First-principles data

According to HSE06, a Fe-on-Al substitution (FeAl) in Al3GaP4 (P-43m) (an ordered alloy) (remark: this method missed its lab check on levels) has a zero phonon line (electron capture at charge 0) of 1.29 eV, a relaxation energy (electron capture at charge 0) of 0.13 eV, an emission peak if radiative (electron capture at charge 0) of 1.16 eV and an emission width at 300 K (electron capture at charge 0) of 0.19 eV.
According to HSE06, a Ru-on-Al substitution (RuAl) in AlInP2 (P-4m2) has a zero phonon line (hole capture at charge -1) of 1.34 eV, a relaxation energy (hole capture at charge -1) of 0.26 eV, a mean phonon energy (hole capture at charge -1) of 34 meV, a lower bound on the Huang Rhys factor (hole capture at charge -1) of 7.8, a classical barrier to nonradiative capture (hole capture at charge -1) of 1.09 eV and an emission peak if radiative (hole capture at charge -1) of 1.07 eV.
According to DD-RSH-CAM, a Na-on-Mg substitution (NaMg) in ZnMgO2 (Pmc21) (an ordered alloy) (remark: this method missed its lab check on levels) has a zero phonon line (electron capture at charge 0) of 3.45 eV, a relaxation energy (electron capture at charge 0) of 1.23 eV, a mean phonon energy (electron capture at charge 0) of 49 meV, a lower bound on the Huang Rhys factor (electron capture at charge 0) of 24.9, a classical barrier to nonradiative capture (electron capture at charge 0) of 1.01 eV and an emission peak if radiative (electron capture at charge 0) of 2.23 eV.
At the r2SCAN with HSE06 band edges level, a W-on-Al substitution (WAl) in Al3InP4 (P-43m) (an ordered alloy) shows a zero phonon line (hole capture at charge 0) of 1.57 eV, a relaxation energy (hole capture at charge 0) of 0.18 eV, a mean phonon energy (hole capture at charge 0) of 40 meV, a lower bound on the Huang Rhys factor (hole capture at charge 0) of 4.4, a classical barrier to nonradiative capture (hole capture at charge 0) of 2.76 eV and an emission width at 300 K (hole capture at charge 0) of 0.25 eV.
According to HSE06, the Pd interstitial (Pd_{i}) in cubic calcium fluoride (remark: a lower state may be missing; this method missed its lab check on levels) has a zero phonon line (hole capture at charge 0) of 5.24 eV, a relaxation energy (hole capture at charge 0) of 1.80 eV, a mean phonon energy (hole capture at charge 0) of 48 meV, a lower bound on the Huang Rhys factor (hole capture at charge 0) of 37.9, a classical barrier to nonradiative capture (hole capture at charge 0) of 1.64 eV and an emission peak if radiative (hole capture at charge 0) of 3.44 eV.
At the r2SCAN with HSE06 band edges level, a Ba-on-Ga substitution (BaGa) in luzonite AlGa3As4 (P-43m) (an ordered alloy) (remark: this method missed its lab check on levels) shows a zero phonon line (electron capture at charge 0) of 0.93 eV, a relaxation energy (electron capture at charge 0) of 0.26 eV, a mean phonon energy (electron capture at charge 0) of 17 meV, a classical barrier to nonradiative capture (electron capture at charge 0) of 0.44 eV and an emission width at 300 K (electron capture at charge 0) of 0.28 eV.
At the HSE06 level, a Mo-on-Mg substitution (MoMg) in Zn3MgSe4 (P-43m) (an ordered alloy) shows a zero phonon line (electron capture at charge +2) of 1.62 eV, a relaxation energy (electron capture at charge +2) of 0.50 eV, a mean phonon energy (electron capture at charge +2) of 23 meV, a lower bound on the Huang Rhys factor (electron capture at charge +2) of 21.6, a classical barrier to nonradiative capture (electron capture at charge +2) of 0.63 eV and an emission peak if radiative (electron capture at charge +2) of 1.12 eV.
At the r2SCAN with HSE06 band edges level, the Ru interstitial (Ru_{i}) in Al8SbAs7 (F-43m) (an ordered alloy) (remark: a lower state may be missing) shows a zero phonon line (hole capture at charge 0) of 0.89 eV, a relaxation energy (hole capture at charge 0) of 0.14 eV, a mean phonon energy (hole capture at charge 0) of 35 meV, a lower bound on the Huang Rhys factor (hole capture at charge 0) of 4.0, a classical barrier to nonradiative capture (hole capture at charge 0) of 0.99 eV and an emission width at 300 K (hole capture at charge 0) of 0.22 eV.
According to r2SCAN with HSE06 band edges, a Re-on-Al substitution (ReAl) in YAG (YAG) (on the 16a site with 6 O neighbours at a mean 1.92 Å) has a zero phonon line (electron capture at charge +2) of 4.05 eV, a relaxation energy (electron capture at charge +2) of 0.96 eV, a mean phonon energy (electron capture at charge +2) of 89 meV, a lower bound on the Huang Rhys factor (electron capture at charge +2) of 10.7, a classical barrier to nonradiative capture (electron capture at charge +2) of 2.50 eV and an emission width at 300 K (electron capture at charge +2) of 0.71 eV.